* diamond (carbon), substitutional S atom, +1 charge state with 1 unpaired e⁻: HSE06 (partly with r2SCAN force constants) + T-matrix (remark: not checked against measurements; leaves out scattering by the defect's spin or reorientation; from a small supercell, whose images affect the defect strongly; the force constants are rough) lowest resonant phonon-scattering frequency (sharp or broad, from the scattering phase shifts) 12 THz